{"formula": "a-Si₃N₄ surface at coverages of 4.3 nm⁻² for NH₂ and 4.3 nm⁻² for NH", "case": "surface N atom (bonded to H and 2 Si, and to Al of the adsorbate; 0.9 Å below the adsorbate-free surface's top heavy atom) beside intact adsorbed AlMe2Cl, adsorption density 0.86 nm⁻²", "xc": "r2SCAN on r2SCAN+rVV10 geometries", "remark": "one small patch, and a learned potential made the glass; the surface is metastable, as it has a lower form", "ground-state Bader charge of N [e]": -2.06, "atoms-in-molecules (AIM) charge on N with the core vacancy present and its charge counted [e]": -1.66}